Calculated properties

At the GW (G₀W₀@PBE) level, alpha-GeTe (+3% biaxial strain in (0001), no Poisson relaxation) shows a theoretical minimum direct band gap of 0.765 eV.